DFT results

| crystal | space group | case | functional | remark | result |
|---|---|---|---|---|---|
| In2GaN3 | P-4m2 | neutral Vac_N defect (site 1 of 3), 48-atom supercell, referenced to the pure elements | r2SCAN+D4 | - | formation energy E_f 2.46 eV |
| Mg2Hf2Ti | I4/mmm | - | PBEsol | - | volume per atom 20.7 Å3/atom |
| lithium azide (LiN3) | C2/m | (010)-oriented surface, 8.2 Å thick film | PBEsol+D3(BJ) | doubtful: it includes the strain energy of another functional's geometry | surface energy σ 0.45 J/m^2 |
| La2CuAl6Si4 | R-3m | (10-11) surface, 10.8 Å film | PET-OMAD-S (machine-learned potential) | - | surface energy σ 1.11 J/m^2 |
| Ti9Zn3C2N | P-3m1 | - | r2SCAN+D3(BJ) | - | formation energy per atom -0.74 eV per atom |
| ZrIr2 | I41/amd | Nb_Zr defect, 1 in every 8 substituted | r2SCAN+SOC | doubtful: it includes the strain energy of another functional's geometry | substitution energy E_sub 0.51 eV |
| YRhAu2 | I4/mmm | (100)-oriented surface, 4.0 Å thick film | r2SCAN+SOC | doubtful | electronic density of states near the Fermi level (within about 0.2 eV) 0.482 states/eV per atom |
| IrIn5 | Pmma | neutral In vacancy (site 3 of 4), 24-atom cell, In-rich | r2SCAN | - | formation energy E_f 0.80 eV |
| MgPb6S7 | P-1 | Sb_S defect (site 4 of 4), 1 in every 14 substituted | HSE06 | doubtful: it includes the strain energy of another functional's geometry | substitution energy E_sub 2.67 eV |
| Ag9Al2Sn | P4/mmm | neutral C_i defect, supercell of 24 atoms | EV93 | - | electronic density of states near the Fermi level (within about 0.4 eV) 0.287 states/eV per atom |
| Sc4AgZn | P4/mmm | (110)-oriented surface, 9.2 Å thick film | PBEsol | - | electronic density of states near the Fermi level (within about 0.2 eV) 1.433 states/eV per atom |
| NbCoAl | Amm2 | neutral Vac_Nb defect (next to 5 Al, 7 Co and 4 Nb), supercell of 36 atoms | vdW-DF-C09 | - | electronic density of states near the Fermi level (within about 0.4 eV) 0.938 states/eV per atom |
| BaYCo4P4 | P4/mmm | (101)-oriented surface, 7.0 Å thick film | PBEsol | - | work function 4.40 eV |
| Mg4In3 | P63/m | (0001) surface, 10.6 Å film | HSE06 | - | work function 3.73 eV |
| CdAlSbSe | R3m | (11-20)-oriented surface, 15.2 Å thick film | PBEsol | - | surface energy σ 0.46 J/m^2 |
| Rb2PdF5 | P4/mmm | neutral F_i defect, supercell of 32 atoms | LAK | doubtful: the average over energy may be far from the value at the Fermi level itself, and can even change the other way | electronic density of states near the Fermi level (within about 0.4 eV) 0.244 states/eV per atom |